Calculated properties

[PBEsol] MgYPt₂ (Fm3̄m, #225), neutral yttrium monovacancy, 32-atom supercell: density of states N(E) averaged over approximately EF ± 0.4 eV = 0.408 states/eV per atom
[vdW-DF3-opt1] Zr4CoGa (P4/mcc), (101) surface, 8.3 Å film: computed Eg = 0.00 eV
[r2SCANh] Ag₂ZnI₄ (Pmn2₁, #31), iron replacing zinc, 1 out of 4: computed width of the largest electronic gap close to EF = 2.385 eV, computed E_gap (HOMO-LUMO) = 2.385 eV, net spin magnetisation per cell = 4 μB, maximum local spin moment = 3.536 μB
[LDA] SrZn₂P₂ (P3̄m1, #164), indium replacing zinc, 1 out of 12: computed E_gap (HOMO-LUMO) = 0.000 eV
[r²SCAN] CuInTe2 (Pmn21), neutral Cu interstitial, 32-atom cell, from the pure elements: defect formation energy = 1.11 eV
[TPSS] Li₃As (P6₃/mmc, #194), neutral lithium interstitial, As-rich environment, 24 atoms per supercell: defect formation energy = 1.80 eV
[HSE06] V₄ZnGeC₂ (112̄0) (P6̄m2, #187), film 5.9 angstroms in thickness: computed Eg = 0.00 eV
[PBEsol] Cd₃S₂Se (Cc, #9): V/N = 25.9 Å3/atom
[HSE06] RbKMgH₄ (100) (I4mm, #107), film 6.1 angstroms in thickness: film thickness t from the outermost nuclear positions = 4.157 Å, shortest nearest-neighbor distance = 1.922 Å
[PBEsol] FeSi-type RuSi, cadmium replacing silicon, 1 out of 16: energy of substitution = 3.24 eV
[HSE06] IrO2 (Pa-3), Cd substituting for Ir, 6.25% Cd: density of states N(E) averaged over approximately EF ± 0.4 eV = 0.441 states/eV per atom
[PBEsol] Ba₃MnN₃ (0001) (P6₃/m, #176), film 10.9 angstroms in thickness: E_vac − EF = 2.24 eV
[HSE06] Ba₂Pt₂In (010) (C2/c, #15), film 12.4 angstroms in thickness (remark: doubtful: it includes the strain energy of another functional's geometry): surface energy = 0.76 J/m²
[AM05] ZnSiO₃ (Ibam, #72), antimony replacing silicon, 1 out of 12: net spin magnetisation per cell = 1 μB, maximum local spin moment = 0.374 μB
[HSE06] CaCrP₂O₇ (P1̄, #2), neutral calcium antisite on the chromium site, 44-atom supercell (remark: not the ground state): computed width of the largest electronic gap close to EF = 4.241 eV, computed E_gap (HOMO-LUMO) = 4.241 eV, net spin magnetisation per cell = 12 μB, maximum local spin moment = 3.334 μB
[r2SCAN+D4] ordered SrSe₀.₈Te₀.₂ (I4/m, #87), arsenic replacing selenium, 1 out of 16: net spin magnetisation per cell = 1 μB, maximum local spin moment = 0.597 μB